formula & system & functional & remark & result \\
\hline
the reaction MoH(Cp)* → MoH* + (Cp)* on Si-terminated hexagonal MoSi2(10-11) & - & rev-vdW-DF2 & this method puts whole depositions too far uphill & energy change of the surface reaction, each species adsorbed on its own 2.40 eV \\
the reaction Mo(NH)Cl4* → Mo(NH)Cl3* + Cl* on Mo/N-terminated β-Mo2N(001) & - & r²SCAN+rVV10//rev-vdW-DF2 & this method puts whole depositions too far uphill; the program warned about an electronic state & energy change of the surface reaction, each species adsorbed on its own -0.76 eV \\
iPr-amd* + CH3CH2OH* → HiPr-amd* + CH3CH2O* on the Co(0001) surface & HiPr-amd: N,N'-diisopropylacetamidine, iPr-amd: N,N'-diisopropylacetamidinate & r²SCAN+rVV10//rev-vdW-DF2 & not checked against measurements & energy change of the surface reaction, each species adsorbed on its own -0.43 eV \\
reaction Al(CH3)2(Cp)* → Al(CH3)(Cp)* + CH3* on Al-terminated θ-CuAl2(001) & - & RPBE//rev-vdW-DF2 & this method puts whole depositions too far uphill; a bond is so stretched that an adsorbate may be little more than its pieces & energy change of the surface reaction, each species adsorbed on its own -0.60 eV \\
amorphous SiO2 with 4.1 OH/nm² & reaction O-[C4H12NSi]* + MoCp2H2 → O-MoH(C5H5)2* + [C4H12NSi]H (MoCp2H2 = bis(cyclopentadienyl)dihydridomolybdenum) at a full inhibitor layer of bis(dimethylamino)dimethylsilane (bound by SiMe2(NMe2)2 + H* → SiC4H12N* + C2H7N; 2.1 per nm²), less one molecule per cell,, 1.45 nm² supercell & ωB97M-V//r²SCAN+rVV10 & not checked against measurements; one patch of a glass that a learned potential made; the reference layer relaxed to a lower form; the slab has a lower form & energy of the adsorbed products relative to the separated reactants 0.69 eV; reaction energy between isolated reactants and isolated products 1.37 eV \\
reaction Ni(tmeda)Cl* + Al(CH3)2Cl2* → Ni(tmeda)(CH3)Cl* + Al(CH3)Cl2* on Al/Ni-terminated NiAl(110) & tmeda: tetramethylethylenediamine & rev-vdW-DF2 & this method puts whole depositions too far uphill; a bond is so stretched that an adsorbate may be little more than its pieces & energy change of the surface reaction, each species adsorbed on its own 0.41 eV \\
reaction between adsorbed H2O and one oxygen adatom forming 2 surface-bound OH species on the (10-15) face of ruthenium & - & RPBE//rev-vdW-DF2 & not checked against measurements & energy change of the surface reaction, each species adsorbed on its own -0.44 eV \\
the reaction TiCl4* → TiCl3* + Cl* on N/Ti-terminated TiN(100) & - & optB88-vdW//rev-vdW-DF2 & this method puts whole depositions too far uphill & energy change of the surface reaction, each species adsorbed on its own 0.92 eV \\
the reaction CCHCH2CHCCH2CH2CHO* + O* → CCHCH2CHCCH2CH2CO* + OH* on Ir(111) & - & r²SCAN+rVV10//rev-vdW-DF2 & not checked against measurements & energy change of the surface reaction, each species adsorbed on its own -0.60 eV \\
elementary step cyclo[CH2CH2CHCHCH]* → c-C5H6* + H* on the silicon-terminated NbSi2(10-12) surface & - & rev-vdW-DF2 & not checked against measurements & energy change of the surface reaction, each species adsorbed on its own 0.09 eV \\
elementary step Ta(HBr)NBr(ad) → TaNBr(ad) + HBr(ad) on ε-TaN(10-11) terminated by N atoms & - & r²SCAN+rVV10//rev-vdW-DF2 & this method puts whole depositions too far uphill & energy change of the surface reaction, each species adsorbed on its own -0.36 eV \\
the reaction Al(C2H5)3* → Al(C2H5)2* + C2H5* on Al/Ir-terminated IrAl(110) & - & optB88-vdW//rev-vdW-DF2 & this method puts whole depositions too far uphill; a bond is so stretched that an adsorbate may be little more than its pieces & energy change of the surface reaction, each species adsorbed on its own -0.36 eV \\
the reaction CCO* → CO* + C* on Mo(321) & - & r²SCAN+rVV10//rev-vdW-DF2 & not checked against measurements & energy change of the surface reaction, each species adsorbed on its own 0.06 eV \\
bare W(110) & reaction [C2H6N]* + HfCl4 → Cl* + [C2H6N]HfCl3 at a full inhibitor layer of tris(dimethylamino)(methyl)silane (bound by SiMe(NMe2)3 → SiC5H15N2* + C2H6N*; 1.3 per nm²), 1.48 nm² cell & optB88-vdW//r²SCAN+rVV10 & not checked against measurements & energy of the adsorbed products relative to the separated reactants -1.11 eV; reaction energy between isolated reactants and isolated products -0.29 eV \\
the reaction CH3NC(CH3)NCH2* → CH3NC(CH3)NCH* + H* on Al/Rh-terminated RhAl(110) & - & optB88-vdW//rev-vdW-DF2 & not checked against measurements & energy change of the surface reaction, each species adsorbed on its own 0.23 eV \\
CH3C(CH)NC(CH3)(O)O* fragmentation step giving CH3C(CH)N* + CH3C(O)O* on an Cu(111) slab & - & RPBE//rev-vdW-DF2 & not checked against measurements & energy change of the surface reaction, each species adsorbed on its own -1.07 eV \\